DFT results

compound, symmetry, method, theoretical band gap [eV]
Sn2HfSiO6, "R3, #146", hybrid DFT (HSE06), 2.84